Simulation summary

compound; symmetry; system; measured; theory; formation energy [eV per atom]
SiO2; I-42d; -; SiO2 (alpha quartz, P3121): formation enthalpy = -910.94 kJ/mol, or -3.1471 eV/atom; r²SCAN; -3.0
CaHf₃O₈Rb₂; R3̄m; -; -; r²SCAN; -3.2
B₆GaTa₂Zr₂; P6̄m2; -; -; r²SCAN; -0.9
Na2FeAlO4; P21; -; -; r2SCAN+U; -2.3
InTi₃; I4/mmm; no spin; -; r²SCAN; -0.2
CuSnY; P6₃mc; -; -; r2SCAN+rVV10; -0.7
Al₃Hf₃NNb₂; P6₃/mcm; -; -; r²SCAN; -0.8
C15 HfV₂; -; no spin; -; r²SCAN; 0.1
ClFIn₂; Pmc2₁; -; -; r2SCAN+rVV10; -1.4
As₂HfMn₂Na₂O₂; I4/mmm; -; -; r²SCAN; -1.7
InSbSc₂Te₂; P4̄m2; -; -; GGA-PBEsol; -0.9
C14 Be₂W; P6₃/mmc; -; -; r²SCAN; -0.3
Al₄Hf₅; P6₃/mcm; -; -; r²SCAN; -0.4
Ti4Re2Co3Be; P4/mmm; -; -; r²SCAN; -0.4
double perovskite Ca₂INaO₆; -; -; -; r²SCAN; -2.0
wurtzite-derived GeMgN₂; -; -; -; r²SCAN; -0.7